Calculated properties

Compound, Symmetry, Case, Method, Remark, Result
amorphous In-Ga-Zn oxide (In:Ga:Zn = 5:1:6), -, "O atom (bonded to 3 In and 1 Zn at 1.90 to 2.40 Å), defect-free, quenched sample 7", LAK on r2SCAN geometries, such values missed their lab check; a learned potential made the glass, ¹⁷O quadrupole coupling C_Q (eQV_zz/h) 2.79 MHz
α-Al2O3, -, "nearest-neighbor Si_{Al}–Cl_{O} pair, charge +1, spin 1/2, about C1 symmetry, nucleus: Al with 5 O at 1.78 to 2.01 Å and 1 Cl at 2.12 Å, 4.1 Å from the atom with the most spin", HSE06, this charge is never the stable one, aluminum-27 nuclear quadrupole coupling eQV_zz/h -5.49 MHz; nuclear quadrupole coupling asymmetry η 0.67; net unpaired spin inside the atomic Voronoi polyhedron 0.010 electrons; spin-up minus spin-down s occupation in the atom's PAW sphere 0.002 electrons; p-orbital spin population in the atom's PAW sphere 0.002 electrons; d-orbital spin population in the atom's PAW sphere 0.002 electrons
a-ZrSiO4, -, "one Kr atom, at rest in the deepest energy well of a single cell, centered 1.82 Å from the closest atom of the undisturbed matrix, with a closest contact of 2.80 Å between Kr and O", r2SCAN+rVV10, a learned potential made the glass; bonds of the glass change, Bader topological charge of Kr 0.01 e; Δr_max of the host atoms 1.69 Å; E_strain (glass) 0.48 eV; residual strain energy E_strain after removing the gas 0.24 eV
the second transition state in the aqueous oxidation of the Ge-Si bond of GeH2(OH)-SiH3 (a cluster model of SiGe) by H2O2 with HF, -, "3 further explicit waters, etchant at 1 mol/L, its parts already together, multistep oxidation; at this point: Ge-O forms, Si-O forms, Ge-Si breaks, O-O breaks and 2 H transfers", ωB97M-V/SMD//B3LYP-D4, -, WBI of the Ge–Si bond to the leaving group 0.20; IAO partial charge of the central Ge 0.23 e; partial charge on the leaving silicon from intrinsic atomic orbital analysis 1.02 e; Wiberg bond index of the forming Ge–O bond 0.20
4H-SiC, P63mc, "Cl on C's site next to interstitial F, 4H polytype, charge -1, spin 1/2, on the hexagonal site of C, about C1 symmetry, nucleus: F with 1 Si at 1.77 Å, part of the defect, 2.84 Å from the atom with the most spin", PBEsol on HSE06 geometries, -, net unpaired spin inside the atomic Voronoi polyhedron 0.004 electrons
monoclinic (P21/c) ZrO2 with La on 6.25% and Sc on 6.25% of cation sites and compensating vacancies on 3.12% of O sites, -, "σ = 0, single SQS configuration, Zr28La2Sc2O62", r2SCAN+rVV10, -, "mean La charge state from Bader partitioning, positive for electron loss 2.15 e; mean Zr charge state from Bader partitioning, positive for electron loss 2.67 e; mean Sc charge state from Bader partitioning, positive for electron loss 2.11 e; mean O charge state from Bader partitioning, positive for electron loss -1.35 e"
CH2CCHN* → CH2CCN* + H* on Al/Cu-terminated θ-CuAl2(101), -, -, RPBE//rev-vdW-DF2, the surface itself rearranges, "ETS − EIS, with the adsorbed reactant as initial state 1.37 eV"
pristine W(100), -, "one impact of a neutral 15 eV He atom, normal incidence, impact parameters 1.18 Å to top-layer W and 1.37 Å to W at depth 1.5 Å, slab at 0 K, depth measured from the topmost host atom, positive inward", r2SCAN molecular dynamics, "one trajectory, not a mean", rise in potential energy 436.4 fs into the simulation 10.23 eV
gaseous CdMe2, -, name: dimethylcadmium, binary-encounter-Bethe (BEB) theory on Hartree-Fock orbitals with an ωB97M-V threshold, this method missed its lab check; its ionization threshold is unsure, total electron ionization (EI) cross-section maximum 10.5 Å²
the reaction Ir(CH2CHCH2)(CO)3* + O* → Ir(CH2CHCH)(CO)3* + OH* on Ir(111) precovered with 7.4 O per nm², -, 1.61 nm² cell, RPBE//rev-vdW-DF2, "the barrier may be far too high, as the path may not begin at the reactant's lowest pose; the clean surface was searched harder than the layer; the clean surface's cell may differ in width; it binds differently on the clean surface", "ETS(covered) − ETS(clean), both relative to the gas phase 2.46 eV"
amorphous ternary oxide containing gallium and zinc in a mole ratio of 2 to 1, -, "O atom (neighbours Ga at 1.85 Å (which has 4 O), Ga at 1.87 Å (4 O), Ga at 1.92 Å (4 O); 3.99 Å from the defect) at an O vacancy (charge +2; the missing O was bonded to 2 Ga and 1 Zn; nearest metals Ga at 2.1 Å, Zn at 2.1 Å, Ga at 2.5 Å, Zn at 2.8 Å and Ga at 3.1 Å), convolved with a 1 eV broadening function, energies calibrated on the observed peak of ZnO", r2SCAN with half a core hole, not checked against measurements; a learned potential made the glass; includes a lasting rearrangement of the glass, cross section at the 1st of 2 maxima in the O K-edge NEXAFS spectrum 1.41 Mb; O K-edge absorption cross section at the 2nd of 2 peaks 0.66 Mb
α-Bi2Te3, -, "S_{Te} defect, 6c site, nearest neighbors 3 Bi + 2 Te, mean bond length 3.36 Å, elemental reservoirs with Δμ = 0", HSE06, not checked against measurements, defect formation energy E^f for a mid-gap Fermi level 0.07 eV; ground-state defect charge for EF − EV = Eg/2 0.00 e; formation energy at the VBM for charge state 0 0.07 eV
baddeleyite-type HfO2, -, "nearest-neighbor H_{i}–W_{Hf} pair, charge +1, spin 1, about C1 symmetry, nucleus: H with 1 O at 0.98 Å and 1 Hf at 2.35 Å, part of the defect, 2.57 Å from the atom with the most spin", HSE06, -, ¹H principal hyperfine coupling constant (smallest in magnitude) 4.95 MHz; intermediate-magnitude principal value of the ¹H hyperfine tensor 5.20 MHz; strongest principal component of the ¹H hyperfine interaction 17.1 MHz
amorphous Ga-Zn oxide (Ga:Zn = 5:1), -, "Ga atom (bonded to 4 O; 2.26 Å from the defect) at interstitial H (charge -1; as a hydroxyl; nearest metals Ga at 2.3 Å, Ga at 2.5 Å, Ga at 2.6 Å, Zn at 2.7 Å and Ga at 2.9 Å)", LAK on r2SCAN geometries, such values missed their lab check; a learned potential made the glass; metals trap two of the electrons, NQCC C_Q for Ga-71 9.9 MHz
a single W adatom on Cu(100) with a quarter monolayer of N, -, -, r2SCAN+rVV10, "the adatom is metastable, as it's lower once it enters or rearranges the surface; the added element's arrangement is assumed", "d(ad–N), shortest, most stable site 1.77 Å; zad − z_top(clean) at the lowest-energy site 1.58 Å; Bader charge at the most stable site 1.40 e; magnitude of the adatom's Hirshfeld magnetic moment (spin only) at the lowest-energy site 0.59 μ_B"
Mg1 O1, "Fm-3m, No. 225", "Pd_{Mg} defect, charge +2, atom: O with 1 Pd at 2.03 Å and 5 Mg at 2.14 to 2.25 Å, 2.0 Å from the defect", PBEsol ΔSCF on r2SCAN geometries, "such values missed their lab check; less sure, as charge may have moved towards the hole", O 1s core-level shift relative to the perfect crystal 1.42 eV